| formula | symmetry | method | remark | result | experiment |
|---|---|---|---|---|---|
| LiLaSb₂ | P4/nmm | r2SCAN | - | net magnetic moment μ 0.00 μB/atom | - |
| IrSbAs | P21/c | HSE06 | - | theoretical VBM–CBM gap 1.28 eV | IrSbAs (phase not stated): band gap = 0.4 eV (ceramic, thermal gap, approximate, from data up to 800 K, resistivity vs temperature) |
| YScSb | P4/nmm | r2SCAN+rVV10 | the magnetic order is undecided | site magnetic moment (max.) 0.29 μ_B; magnetization 0.05 T; unsigned degree of spin polarisation at EF 24 %; ferromagnetic stabilization energy relative to the lowest competing magnetic order 1 meV per magnetic atom | - |
| LaBiTe3 | R-3m | HSE06 | - | theoretical VBM–CBM gap 1.05 eV | - |